RbSbB2O6 (Cc, no. 9) by HSE06 hybrid DFT → calculated band gap E_g 4.87 eV
Cr4SnSe8 (R-3m, no. 166) by HSE06 hybrid DFT → calculated band gap E_g 0.00 eV
K2GeSi3O9 (P63/m, no. 176) by HSE06 hybrid DFT → calculated band gap E_g 6.30 eV
ThTe3 (P21/m) by HSE06 hybrid DFT → calculated band gap E_g 1.00 eV